Computed values

According to DFT-PBEsol, Mg2Zn3CdS2Se4 (P1) (-1.5% biaxial strain in the (100) plane) (remark: without LO-TO splitting) has a highest-frequency Γ mode without LO–TO splitting of 358 cm⁻¹.